According to DFT-PBEsol, the Co_{Te} defect in α-TeO2 (sublattice concentration 1/8) has a M_tot per cell of 3 μB and a largest local magnetic moment (spin contribution) of 1.910 μB.

At the r²SCAN+SOC level, ZnAgGd2 (P4/mmm, #123) shows a calculated band gap of 0.00 eV.

At the DFT-PBEsol level, spinel Cr2ZnSe4 shows a formation energy from the elements of -0.55 eV/atom.

According to DFT (r2SCAN), PtPd2Au (C2/m) has a density of states within about 0.2 eV of the Fermi energy of 1.363 states/eV per atom and an avg. Fermi velocity vF of 3.065 10⁵ m/s.